Formula  Symmetry  Case  Theory  Result
As4Se3  R-3m  Si substituting for As (3-fold site), 1 in 28  rVV10  unit-cell edge length a 3.861 Å; c lattice constant 38.98 Å; mean distance between the dopant and its 3 nearest neighbours 2.504 Å; relative change in volume per atom -0.287 %
orthorhombic AuCu$_5$Zn$_2$  No. 55  Pt$_{Au}$ defect, 1 in 4  r2SCAN+rVV10  electronic density of states near the Fermi level (within about 0.4 eV) 0.276 states/eV per atom
triclinic ordered Ga$_{0.6}$Al$_{0.4}$P$_{0.2}$As$_{0.8}$  No. 1  Te$_{As}$ defect (site 4 of 4), 1 in 12  DFT-PBEsol  ΔE$_{sub}$ 1.06 eV
orthorhombic BFe$_3$(010) surface  No. 62  9.8 Å film  DFT-r2SCAN  electronic density of states near the Fermi level (within about 0.2 eV) 0.572 states/eV per atom; degree of spin polarisation around E$_F$ -47.29 %; largest on-site spin moment 2.828 Bohr magnetons